pair of neutral Ar and Fe atoms in vacuum, lowest electronic state found
functional: scalar-relativistic r2SCAN
energy of the HOMO with the atoms 1.1 Å apart: -4.42 eV
energy of the HOMO with the atoms 1.2 Å apart: -4.31 eV
energy of the HOMO with the atoms 1.3 Å apart: -3.92 eV
energy of the HOMO with the atoms 1.4 Å apart: -3.61 eV
energy of the HOMO with the atoms 1.5 Å apart: -3.37 eV
energy of the HOMO with the atoms 1.6 Å apart: -3.49 eV